With rigid-ion Morse (force field), we obtain for pyrite-type GeO2 (at 6 gigapascals) a lowest zone-center optical phonon frequency (negative if imaginary) of 183.2 1/cm.
Calculations on hexagonal intermetallic WMoCo6 in P-6m2 with PET-OMat-S (machine-learned potential) yield a lowest zone-center optical phonon frequency (negative if imaginary) of 119.3 1/cm.
Calculations on trigonal magnesium zinc oxide (MgZnO2) in P-3m1 (+1.2% uniaxial strain parallel to [11-20]) with r²SCAN yield a lowest zone-center optical phonon frequency (negative if imaginary) of 81.34 1/cm.
With SevenNet-l3i5 (machine-learned potential), we obtain for Ga3As2Sb in P3m1 a lowest zone-center optical phonon frequency (negative if imaginary) of 47.83 1/cm.
With PBE+D3(BJ), we obtain for monoclinic indium aluminum sulfide (InAlS3) in Cm (-3% uniaxial strain parallel to [010]) a lowest zone-center optical phonon frequency (negative if imaginary) of 49.35 1/cm, an average ε_∞ of 6.846 and a zero-frequency electronic refractive index (directional average) of 2.616.
With PET-MAD-S 1.6+D3(BJ) (machine-learned potential), we obtain for orthorhombic hafnium zirconium oxide (HfZr3O8) in Pmm2 ((100) plane strained biaxially by +0.8%) a lowest zone-center optical phonon frequency (negative if imaginary) of 29.79 1/cm.
Calculations on cubic intermetallic CoNiAl2 in Fm-3m with optB88-vdW yield a lowest zone-center optical phonon frequency (negative if imaginary) of 188.1 1/cm.
With LDA, we obtain for hexagonal CsBa2PBr2 in P-6m2 a lowest zone-center optical phonon frequency (negative if imaginary) of 38.61 1/cm.
Calculations on PbTaCSn in P3m1 with PET-OMat-S (machine-learned potential) yield a lowest zone-center optical phonon frequency (negative if imaginary) of 29.93 1/cm.
Calculations on cubic silver aluminum germanide (AgAlGe) in F-43m with GGA-PBEsol yield a lowest zone-center optical phonon frequency (negative if imaginary) of 114.8 1/cm.
Calculations on In3GaSe2S2 in P3m1 with PET-OMat-S+D3(BJ) (machine-learned potential) yield a lowest zone-center optical phonon frequency (negative if imaginary) of 19.25 1/cm.
With PET-OMAD-S+D3(BJ) (machine-learned potential), we obtain for tetragonal CaSeO4 in I4_1/a a lowest zone-center optical phonon frequency (negative if imaginary) of 146.1 1/cm.
Calculations on hexagonal zirconium nitride (ZrN) in P6_3/mmc (-0.5% uniaxial strain parallel to [0001]) with SevenNet-0 (machine-learned potential) yield a lowest zone-center optical phonon frequency (negative if imaginary) of 83.81 1/cm.
With r²SCAN, we obtain for GaAlP2 in P3m1 a lowest zone-center optical phonon frequency (negative if imaginary) of 96.88 1/cm.
Calculations on cubic Ta4GeC3 in P-43m (+1% uniaxial strain parallel to [001]) with PET-OMAD-S (machine-learned potential) yield a lowest zone-center optical phonon frequency (negative if imaginary) of -80.04 1/cm.
Calculations on monoclinic InSe ((001) plane strained biaxially by +2.4%) with PET-MAD-S 1.6+D3(BJ) (machine-learned potential) yield a lowest zone-center optical phonon frequency (negative if imaginary) of 57.29 1/cm.